Computed values

formula  space group  case  method  result
Ba2AuN  R-3m  -  PBEsol on HSE06 bands + spin-orbit coupling  300 K electron mobility averaged over x, y and z 171.0 cm² V⁻¹ s⁻¹; μ_e,ab (300 K) 184.3 cm² V⁻¹ s⁻¹; c-axis electron mobility μ_n (300 K) 144.5 cm² V⁻¹ s⁻¹; μ_p at 300 K (isotropic average) 42.65 cm² V⁻¹ s⁻¹; hole mobility in the ab plane at 300 K 39.71 cm² V⁻¹ s⁻¹; μ_h,c (300 K) 48.52 cm² V⁻¹ s⁻¹
BaGeS2  Pm  -  PBEsol on HSE06 bands + spin-orbit coupling  300 K electron mobility averaged over x, y and z 34.52 cm² V⁻¹ s⁻¹
MgGeN2  R-3m  under biaxial strain of -2% in the (10-10) plane  PBEsol on HSE06 bands + spin-orbit coupling  300 K electron mobility averaged over x, y and z 384.3 cm² V⁻¹ s⁻¹; electron mobility μ_n (avg. in strained plane, T = 300 K) 339.0 cm² V⁻¹ s⁻¹; out-of-plane electron mobility at 300 K under in-plane strain 474.9 cm² V⁻¹ s⁻¹; μ_p at 300 K (isotropic average) 58.29 cm² V⁻¹ s⁻¹; μ_h (strain-plane average, 300 K) 76.71 cm² V⁻¹ s⁻¹; out-of-plane hole mobility at 300 K (normal to the strain plane) 21.43 cm² V⁻¹ s⁻¹
NaLiCdO2  P3m1  -  PBEsol on HSE06 bands + spin-orbit coupling  300 K electron mobility averaged over x, y and z 129.1 cm² V⁻¹ s⁻¹; μ_e,ab (300 K) 117.9 cm² V⁻¹ s⁻¹; c-axis electron mobility μ_n (300 K) 151.4 cm² V⁻¹ s⁻¹